Simulation summary

gaseous Cr(PF3)3⁺, sextet, cation of: tris(trifluorophosphine)chromium by ωB97X-D3(BJ) => net atomic charge of chromium in the Hirshfeld scheme 0.27 e, Hirshfeld charge on each trifluorophosphine ligand 0.24 e, net Hirshfeld spin population at the Cr site 4.50, Hirshfeld spin population on each trifluorophosphine ligand 0.17
oxygen vacancy in amorphous In–Ga–Zn–O (In:Ga:Zn = 2:1:2), 161-atom supercell, sample 2, EF at the CBM, referenced to ½O2 by r²SCAN (remark: a learned potential made the glass; not checked against measurements) => formation energy of the most stable site plus percolation barrier for migration, charge +2 2.92 eV
gaseous MoOCl2 by r2SCAN-D4//ωB97X-D3(BJ) (remark: the singlet is spin-contaminated, so the true gap may be twice this) => singlet–triplet energy difference (singlet minus triplet) 24.1 kJ mol⁻¹
the reaction MoO(C2H5)Cl3* → MoO(C2H4)Cl3* + H* on Mo(110) by optB88-vdW//rev-vdW-DF2 (remark: the same calculation in rev-vdW-DF2 missed its lab check; only an estimate, as no saddle converged) => forward barrier Ea,fwd, referenced to the adsorbed reactant 0.19 eV
Zn atom inserted into amorphous Ta4N5, seeded in the largest open-volume sites and relaxed, site-averaged by RPBE on r2SCAN geometries (remark: not checked against measurements; a learned potential made the glass; the glass settled further at some sites) => incorporation energy with respect to bulk Zn 1.30 eV
first transition state in the aqueous cleavage of the Si-H bond of Si(GeH3)(SiH3)2-H (a cluster model of SiGe) by water, 3 further explicit waters, in pure water, associative path; at this point: Si-O forms and 2 H transfers by ωB97M-V/SMD//B3LYP-D4 => Wiberg index of the scissile Si–H bond to the leaving group 0.90, charge of the central Si in Knizia's intrinsic atomic orbital scheme 0.46 e, IAO partial charge of the leaving hydrogen atom -0.14 e, bond order (Wiberg) of the nascent Si–O bond 0.44
amorphous InGaZnO4 (cooled at 270 K/ps), O atom (of a hydroxyl; neighbours Ga at 1.89 Å (which has 4 O), Zn at 2.00 Å (4 O), In at 2.48 Å (6 O); H at 1.017 Å; 1.02 Å from the defect) at interstitial H (charge +1; as a hydroxyl; nearest metals Zn at 2.4 Å, In at 2.6 Å, Ga at 2.6 Å, In at 2.8 Å and In at 2.9 Å) by r2SCAN with a full core hole (remark: such values missed their lab check; a learned potential made the glass) => shift in the O K-edge absorption threshold with respect to the same atom without the defect 1.60 eV, O K-edge absorption centroid shift relative to the same atom without the defect 1.53 eV
reaction SiF* + H* → HF* + Si* on Ni/Si-terminated NiSi(010) (axes b < a < c) by harmonic transition-state theory on rev-vdW-DF2 (remark: this method missed its lab check on barriers) => 200 °C forward rate constant per site at unit coverages, log10(k/s⁻¹) -10.1, 300 °C forward rate constant per site at unit coverages, log10(k/s⁻¹) -6.0, 400 °C forward rate constant per site at unit coverages, log10(k/s⁻¹) -3.2, log10 of the reverse reaction rate per site in s⁻¹ at unit coverages and 300 °C 8.8
AlCl3 adsorbed on a bare anatase TiO2(101) slab, molecularly adsorbed at 0.86 per nm² by RPA@PBEsol//r2SCAN+rVV10 (remark: not checked against measurements; counts from the monomer, though the vapour can be largely dimers) => adsorption energy (negative if bound) -2.42 eV
gas-phase reaction WHF3 → WF2 + HF by CCSD(T)//PBE0-D3(BJ) (remark: not checked against measurements) => ΔH‡ (298 K), one step 274.9 kJ mol⁻¹
polar dissociation of an isolated Y(OH)3 molecule to Y(OH)2⁺ and OH⁻ by electron impact by PBE0-D3(BJ)//ωB97X-D3(BJ) (remark: not checked against measurements) => thermodynamic energy threshold E_thr at 0 K 9.17 eV
In-Ga-Zn oxide (amorphous, 1:2:1 metal atomic ratio), In atom (bonded to 6 O; 2.53 Å from the defect) at interstitial H (charge -1; as a hydroxyl; nearest metals Ga at 2.4 Å, In at 2.5 Å, Ga at 2.8 Å, Ga at 2.9 Å and In at 3.0 Å) by LAK on r2SCAN geometries (remark: such values missed their lab check, which had only other elements; a learned potential made the glass; it may ionize in a larger cell; metals trap two of the electrons, and in HSE06 such forms are almost never as stable as charge +1; includes a lasting rearrangement of the glass) => ¹¹⁵In NQCC (C_Q) -136 MHz
the reaction SiN* → N* + Si* on Al/Rh-terminated RhAl(110) by harmonic transition-state theory on optB88-vdW//rev-vdW-DF2 (remark: the same calculation in rev-vdW-DF2 missed its lab check on barriers; only an estimate, as no saddle converged) => log10 of the forward rate constant in s⁻¹ at 200 °C 0.9, log10 of the forward rate constant in s⁻¹ at 300 °C 3.0, log10 of the forward rate constant in s⁻¹ at 400 °C 4.5, log10 of the reverse reaction rate per site in s⁻¹ at unit coverages and 300 °C 7.5
the reactant complex of the gas-phase reaction Ru(C2H5)Cp(CO) + Si(OOH)(OSiH3)3 → RuH(OOSi(OSiH3)3)(C2H5)Cp(CO), singlet; second reactant: a molecular model of a hydroperoxide; surface modeled: silica by ωB97X-D3(BJ) => entropy change from the isolated reactants at 298 K and 1 bar -212.0 J/(mol K), Hirshfeld partial charge summed over the first reactant's atoms 0.14 e
bare Al(111), surface Al atom (bonded to 9 Al, and to S of the adsorbate; 0.2 Å above the adsorbate-free surface's top heavy atom) beside intact adsorbed EtSH, coverage 0.91 per nm² by RPBE ΔSCF on r2SCAN+rVV10 geometries (remark: its lab check passed, but had no case like this) => BE(Al 2p3/2) relative to the Fermi edge with single-line experimental calibration 72.98 eV, Al 2p3/2 binding energy shift relative to the substrate peak 0.34 eV
gaseous InCl(OH2), name: aquachloroindium by binary-encounter-Bethe (BEB) theory on Hartree-Fock orbitals with an ωB97M-V threshold (remark: not checked against measurements) => electron collisional ionisation rate coefficient in a Maxwellian plasma with kT_e = 2 eV 3.9e-16 m³/s, electron collisional ionisation rate coefficient in a Maxwellian plasma with kT_e = 3 eV 2.8e-15 m³/s, electron collisional ionisation rate coefficient in a Maxwellian plasma with kT_e = 5 eV 1.6e-14 m³/s, electron collisional ionisation rate coefficient in a Maxwellian plasma with kT_e = 10 eV 7.4e-14 m³/s
In-Ga-Zn oxide (amorphous, 4:1:1 metal atomic ratio), O atom (of those within 4 Å) whose 1s level changes most at an O vacancy (charge 0) by r2SCAN with half a core hole (remark: such values missed their lab check; a learned potential made the glass; some sites may ionize in a larger cell; some sites aren't minima in HSE06; some sites include a lasting rearrangement of the glass) => site-averaged O K-edge XANES onset energy (12 sites, 0.25 Mb cross-section criterion, 1 eV broadening, energy scale aligned with the measured ZnO peak) 531.33 eV, lower end of the range of oxygen K-edge onsets across 12 sites (defined at 0.25 Mb, 1 eV spectral broadening, energy axis calibrated with the measured ZnO peak) 530.38 eV, maximum O K-edge absorption onset over 12 sites (cross-section threshold 0.25 Mb, 1 eV broadening, calibrated to the measured ZnO peak) 532.17 eV, variability (1 SD) of the O K-edge absorption threshold across 12 sites 0.55 eV, centre of gravity of the oxygen K-edge absorption spectrum over 528–548 eV, with 1 eV broadening and calibration to the measured peak of ZnO, averaged across 12 sites 538.47 eV, min E_centroid across 12 sites for O K-edge XAS (528–548 eV, 1 eV broadening, calibrated on the measured ZnO peak) 538.13 eV
Se-for-S substitution in a freestanding 1T-phase SnS2 monolayer by r2SCAN+rVV10 (remark: such values missed their lab check) => transition level (2+/0) above Ev -0.28 eV, transition level (2+/0) below Ec 2.23 eV, (+2/0) charge transition level relative to the vacuum level -7.39 eV
4H-carborundum (P6_3mc), potassium in an interstitial position, under the most favourable growth conditions for the dopant, Δμ_K = 0 eV relative to the elemental phase by r2SCAN with HSE06 band edges (remark: a lower state may be missing; not checked against measurements) => energy of formation for net charge +1 with the electron chemical potential at the VBM 10.60 eV, defect formation energy with EF halfway between the VBM and CBM 12.17 eV
t-ZrO2 (101) slab in vacuum (P42/nmc, 8 cation layers), Miller indices based on a 3.6 × 3.6 × 5.2 Å unit cell, relaxed in-plane lattice constants, areas taken before relaxation, unpassivated by r2SCAN+rVV10 (remark: this method missed its lab check) => percent change in the distance between cation planes 1 and 2 with respect to the bulk (counting inward from each surface and averaging the two) 0.3 %, percent change in the distance between cation planes 2 and 3 with respect to the bulk (counting inward from each surface and averaging the two) 2.4 %, percent change in the distance between cation planes 3 and 4 with respect to the bulk (counting inward from each surface and averaging the two) 2.7 %, percent change in the distance between cation planes 4 and 5 with respect to the bulk (counting inward from each surface and averaging the two) 2.7 %
anatase TiO2 with 2 Te for Ti in 8 formula units, one quasi-random cell, stress-free, space group P-1, the ideal anatase cell's axes a ≤ b, single domain at 0 K and fixed strain by PBEsol (remark: the same calculation in r2SCAN+rVV10 missed its lab check) => c-axis large-signal dielectric constant κ for a ±1 MV/cm field swing 49.2, change in c-axis polarization from 0 to 1 MV/cm 4.27 μC/cm2, volumetric capacitive energy density at 1 MV cm⁻¹ along c 2.11 J/cm³
O3* → O2* + O* on Rh(111) with 6.0 × 10¹⁴ O atoms/cm² present beforehand, supercell area of 1.01 nm² by harmonic transition-state theory on rev-vdW-DF2 (remark: this method missed its lab check on clean surfaces' barriers) => log10 of the reverse reaction rate per site in s⁻¹ at unit coverages and 300 °C -4.6, log10 of the unblocked reaction probability per gas-surface encounter at 300 °C (no blocking by the layer) 0.0
amorphous MoO3 surface bearing 4.1 OH groups per square nanometer, a model of the native oxide on Mo metal, reaction [C2H5O]* + MoCl5 → Cl* + [C2H5O]MoCl4 at a full inhibitor layer of ethanol (bound by EtOH + OH* → C2H5O* + H2O; 3.4 per nm²), less one molecule per cell,, surface cell area 1.46 nm² by optB88-vdW//r2SCAN+rVV10 (remark: not checked against measurements; in the adsorbed product the ligand only bridges to the surface; one patch of a glass that a learned potential made) => final-state energy with products adsorbed, relative to reactants at infinite separation -1.30 eV
interstitial O in a stack of amorphous Al2O3 between Mo(110) electrodes with 6.2 more O per nm², 3.3 angstrom beneath interface no. 1 within the electrode, 8.9×10¹³ per square centimetre by PBEsol (remark: one site in one model; not checked against measurements) => defect formation energy, EF set by the metal electrode, μ from the total energy of the O2 molecule -1.19 eV